| formula | space group | case | theory | remark | result |
|---|---|---|---|---|---|
| La2Ni4InSi3 | P-4m2 | - | SevenNet-l3i5 (machine-learned potential) | - | average volume per atom 17 Å³ per atom |
| ordered Hg0.6Zn0.4Te | Cm | - | PBEsol | - | formation enthalpy -0.2 eV per atom |
| CoRhH6 | R-3 | - | PBEsol | - | average volume per atom 6 Å³ per atom |
| NbZrCoSi2 | C2/m | - | r2SCAN | - | ⟨dNN⟩ (Nb site, 10-fold coordination) 2.741 Å |
| V2Ru3Ir3 | R-3m | - | HSE06 | doubtful: the k-mesh, or the interpolation on it, may be too coarse | average DOS within approximately ±0.2 eV of the Fermi level 0.645 states/eV per atom |
| AuCu5P | P4/mmm | - | revTPSS | - | formation enthalpy 0.0 eV per atom |
| Au4Ag | I4/m | - | EAM (force field) | - | isotropic shear modulus μ (Hill approximation) 30.77 GPa; E_Hill 86.67 GPa; stiffness matrix element C11 190.2 GPa; stiffness matrix element C12 134.8 GPa; stiffness matrix element C13 146.8 GPa; stiffness matrix element C33 179.1 GPa |
| Ag3Rh3Ir6Al4 | Cm | - | MACE-MPA-0 (machine-learned potential) | - | formation enthalpy -0.2 eV per atom |
| CaSnAs2O8 | C2/m | - | PBEsol | doubtful | hole effective mass (harmonic mean over directions) 2.035 mₑ |
| Sn2ZrS4Te2 | P-3m1 | at 4 GPa | LDA | - | average DOS within approximately ±0.2 eV of the Fermi level 0.384 states/eV per atom |
| Na4HF3 | Pm-3m | - | r2SCAN | - | formation enthalpy -2.3 eV per atom |
| Ti3Co8Al | P3m1 | - | r2SCAN | doubtful | theoretical density 7.214 g/cm^3; mean nearest-neighbour (NN) spacing 2.450 Å; lattice constant a 4.707 Å; c lattice constant 7.701 Å; mean radius of the first coordination shell around the cobalt site 2.533 Å |